1. CuInS2 in R3m: r²SCAN electron density-of-states effective mass 0.11 m_0, effective density of states at the conduction band edge at room temperature 9.6e+17 per cm³, energy separation between the two lowest conduction bands 1.99 eV, hole effective mass 0.97 m_0, m_dh* 3.2 m_0, valence-band effective DOS at room temperature 1.4e+20 per cm³; vs lab value: CuInS2 (roquesite, I-42d): hole mass = 1.3 m_e (Hall effect)
2. Na2GaAlTe4 in I-4: r²SCAN+rVV10 d_NN(Al–Te) 2.61 angstrom, d_NN(Ga–Te) 2.62 angstrom, d_NN(Na–Te) 3.09 angstrom